DFT results

Ca2GeN2 (P42/mbc, tetragonal) / r²SCAN / solar absorptivity of the opaque material: 71 % / T_lum (film thickness 10 nm): 75 % / hyperbolic bandwidth: 0.79 eV / average imaginary part of the interband relative permittivity (800–2500 nm): 4.7
ordered Mg0.25Cd0.75Te (P-43m, cubic) / GW (G0W0 from r²SCAN) / calculated lowest direct bandgap: 2.32 eV / QP weight at the VBM: 0.78 / QP weight at the CBM: 0.80 / calculated band gap with SOC: 2.07 eV / calculated direct band gap with SOC: 2.07 eV